First-principles data

* Zn diffusion along the Σ7 (321)[-111] symmetric tilt grain boundary in fcc Al: PBEsol (remark: the same calculation in r2SCAN missed its lab check) ΔE for moving the solute from its most stable bulk Al site to the segregation site (negative = downhill) -0.23 eV